Calculated properties

r²SCAN+rVV10 run on β-Si3N4(0001) with NH2 and NH coverages of 6.0 and 6.0 nm⁻², band of the N-H stretch of weakly hydrogen-bonded NH bonded to two Si (mixed with the N-H stretch of hydrogen-bonded NH bonded to two Si; one mode per cell) at the reacting site after the step Mo(CO)6 → Mo(CO)5* + CO, 1.5 nm² supercell (remark: such values missed their lab check in r2SCAN+rVV10; the product may have lower forms) finished: harmonic wavenumber = 3467 cm-1, harmonic frequency of the deuterated isotopologue (D replacing H) = 2532 cm-1